formula & symmetry & case & theory & remark & result \\
\hline
Zr$_4$NS & - & (110) slab, approximately 8 Å in thickness, {100}-oriented in the parent tetragonal frame, selenium in place of the outermost sulfur & r2SCAN meta-GGA & - & density of states within about 0.2 eV of the Fermi level 0.926 states/eV per atom \\
(110)-oriented SrPt$_2$In$_3$ surface & Cmcm & slab thickness = 6.7 Å & r2SCAN+SOC & doubtful & density of states within about 0.2 eV of the Fermi level 0.479 states/eV per atom \\
Ag4Al & I4/m & (110) surface, 9.0 Å film & DFT (PBEsol) & doubtful & density of states within about 0.2 eV of the Fermi level 0.315 states/eV per atom \\
(110)-oriented Ru$_2$RhAl$_3$ surface & P4/mmm & slab thickness = 8.4 Å & WC & - & density of states within about 0.2 eV of the Fermi level 0.730 states/eV per atom \\
(110)-oriented Hf$_4$ZrRh surface & P4/mmm & slab thickness = 9.1 Å & DFT (PBEsol) & - & density of states within about 0.2 eV of the Fermi level 1.146 states/eV per atom \\
Hf2InC & R3m & (11-20) surface, 6.6 Å film & vdW-DF & - & density of states within about 0.2 eV of the Fermi level 0.742 states/eV per atom \\
(100)-oriented Au$_3$SbBi$_2$ surface & Cmcm & slab thickness = 6.8 Å & r2SCAN meta-GGA & doubtful & density of states within about 0.2 eV of the Fermi level 0.414 states/eV per atom \\
(111)-oriented alpha′-Ag$_3$In surface & Pm-3m & slab thickness = 7.2 Å & r2SCAN meta-GGA & doubtful: the k-mesh, or the interpolation on it, may be too coarse & density of states within about 0.2 eV of the Fermi level 0.485 states/eV per atom \\
(100) holmium nickel borocarbide surface & I4/mmm & 5.2-Å-thick slab & DFT (PBEsol) & - & density of states within about 0.2 eV of the Fermi level 1.059 states/eV per atom; spin polarisation near the Fermi level -56.48 %; largest spin moment on one atom 3.704 μB \\
Ti5Ru4Al & P4/mmm & - & r2SCAN meta-GGA & - & density of states within about 0.2 eV of the Fermi level 0.494 states/eV per atom \\
Mn$_3$Pd$_7$ & C2/m & - & r2SCAN meta-GGA & not the ground state & density of states within about 0.2 eV of the Fermi level 0.520 states/eV per atom; spin polarisation near the Fermi level -21.51 %; largest spin moment on one atom 4.136 μB \\
(100)-oriented ThNiSi surface & I4$_1$md & slab thickness = 8.1 Å & DFT (PBEsol) & - & density of states within about 0.2 eV of the Fermi level 0.825 states/eV per atom \\
(101)-oriented Fe$_2$CoB$_2$ surface & P4/mbm & slab thickness = 5.0 Å & r2SCAN meta-GGA & - & density of states within about 0.2 eV of the Fermi level 0.618 states/eV per atom; spin polarisation near the Fermi level -38.42 %; largest spin moment on one atom 2.924 μB \\
(10-11)-oriented Ag$_2$Cu$_3$ surface & R-3m & slab thickness = 4.7 Å & r2SCAN+D4 & - & density of states within about 0.2 eV of the Fermi level 0.266 states/eV per atom \\
(010)-oriented Fe$_5$Zn surface & Cmmm & slab thickness = 5.9 Å & r2SCAN meta-GGA & - & density of states within about 0.2 eV of the Fermi level 0.745 states/eV per atom; spin polarisation near the Fermi level -64.93 %; largest spin moment on one atom 2.912 μB \\
(010)-oriented Ta$_3$TiC$_3$Si surface & Cm & slab thickness = 4.6 Å & r2SCAN meta-GGA & - & density of states within about 0.2 eV of the Fermi level 0.365 states/eV per atom \\
(10-10)-oriented Zr$_2$TiAl$_3$ surface & P6$_3$/mmc & slab thickness = 9.3 Å & DFT (PBEsol) & - & density of states within about 0.2 eV of the Fermi level 1.057 states/eV per atom \\
VFeGa & I4mm & (110) surface, 6.0 Å film & r2SCAN+rVV10 & - & density of states within about 0.2 eV of the Fermi level 1.058 states/eV per atom \\
La$_4$RuIr & Cmmm & - & OFR2 & - & density of states within about 0.2 eV of the Fermi level 0.671 states/eV per atom \\
Zr2Zn3 & Fdd2 & (100) surface, 6.9 Å film & r2SCAN meta-GGA & - & density of states within about 0.2 eV of the Fermi level 1.018 states/eV per atom \\
(100)-oriented Ag$_4$ZnIn$_2$ surface & C2/m & slab thickness = 5.8 Å & DFT (PBEsol) & doubtful & density of states within about 0.2 eV of the Fermi level 0.423 states/eV per atom \\
monoclinic NiCo$_2$Se$_4$ & - & - & DFT (PBEsol) & - & density of states within about 0.2 eV of the Fermi level 0.644 states/eV per atom \\
Ti5Mn4Cu & P4/mmm & (101) surface, 11.6 Å film & SOGGA & doubtful & density of states within about 0.2 eV of the Fermi level 1.051 states/eV per atom; spin polarisation near the Fermi level -41.03 %; largest spin moment on one atom 3.617 μB \\
Y2CuAl3 & P3m1 & (11-20) surface, 6.6 Å film & HSE06 hybrid DFT & - & density of states within about 0.2 eV of the Fermi level 0.528 states/eV per atom \\